Computed values

compound  case  theory  remark  result
a free-standing (100) film of 6 cation layers cut from body-centred tetragonal (P42/mnm) GaN  indexed on a 5.5 × 5.5 × 3.2 Å cell, 2×1 cell, with 2 H2O taken up on each face per 35 Å² cell  r2SCAN on r2SCAN+rVV10 geometries  not checked against measurements  energy with respect to bulk wurtzite (P63mc) and gas-phase H2O at 0 K 17.5 meV per cation; energy of the crystal that it was cut from relative to the bulk wurtzite (P63mc) phase 112.8 meV per cation
substrate-free film of 6 cation layers cut parallel to (10-10) from a wurtzite-type ZnO crystal (P63mc)  2×1 supercell, 3 H2O adsorbed on each surface per 34 Å² cell  one-shot HSE06 on r2SCAN+rVV10 orbitals and geometries  not checked against measurements  energy with respect to bulk wurtzite (P63mc) and gas-phase H2O at 0 K -76.6 meV per cation